Computed values

PET-OMAD-S (machine-learned potential) gives CsI$_2$ [C2/m] (under biaxial strain of -2% in the (100) plane) an energy relative to the unstrained cell of 1.994 meV/atom and a mean in-plane stress, positive in tension of -0.333 GPa.
LDA gives beryllium sulfide (BeS) [P4$_2$/mnm] (under uniaxial strain of -0.5% in the [001] direction) an energy relative to the unstrained cell of 0.204 meV/atom and a uniaxial stress, positive in tension of -0.864 GPa.
PET-OMAD-S (machine-learned potential) gives Sc$_2$RuPt [P4/mmm] (under biaxial strain of +2% in the (100) plane) an energy relative to the unstrained cell of 9.737 meV/atom and a mean in-plane stress, positive in tension of 4.613 GPa.
SevenNet-l3i5 (machine-learned potential) predicts that Mg$_2$Co$_3$Ga [R-3m] (under biaxial strain of -1% in the (0001) plane) has an energy relative to the unstrained cell of 1.589 meV/atom and a mean in-plane stress, positive in tension of -1.857 GPa.
r2SCAN gives tetragonal platinum(II) sulfide (under biaxial strain of -3% in the (100) plane) an energy relative to the unstrained cell of 35.83 meV/atom and a mean in-plane stress, positive in tension of -10.59 GPa.
LDA gives Ca4AsSeSCl [I-4m2] (-1% uniaxial strain along [100]) an energy relative to the unstrained cell of 0.961 meV/atom and a uniaxial stress, positive in tension of -1.327 GPa.
r2SCAN+D3(BJ)-ATM predicts that Ca3CdO4 [Pmmm] (-0.5% biaxial strain in the (001) plane) has an energy relative to the unstrained cell of 0.535 meV/atom and a mean in-plane stress, positive in tension of -1.286 GPa.
LDA predicts that Mg$_2$AgAlSe$_4$ [I-42m] (under biaxial strain of +2.4% in the (001) plane) has an energy relative to the unstrained cell of 4.117 meV/atom and a mean in-plane stress, positive in tension of 1.114 GPa.
PBEsol gives MgZnO$_2$ [P-6m2] (under biaxial strain of +1% in the (10-10) plane) an energy relative to the unstrained cell of 0.898 meV/atom and a mean in-plane stress, positive in tension of 1.608 GPa.
r2SCAN gives Ba$_2$ScBiO$_6$ [R-3] (under biaxial strain of -2% in the (0001) plane) (remark: doubtful) an energy relative to the unstrained cell of 11.20 meV/atom and a mean in-plane stress, positive in tension of -5.931 GPa.
PET-MAD-S 1.6 (machine-learned potential) predicts that ferroelectric lithium tantalate [R3c] (under biaxial strain of -1.6% in the (10-10) plane) has an energy relative to the unstrained cell of 5.112 meV/atom and a mean in-plane stress, positive in tension of -4.928 GPa.
SCAN+rVV10 predicts that Sc3InN4 [Pmmm] (+2.4% biaxial strain in the (010) plane, other dimensions held) has an energy relative to the unstrained cell of 17.82 meV/atom and a mean in-plane stress, positive in tension of 10.74 GPa.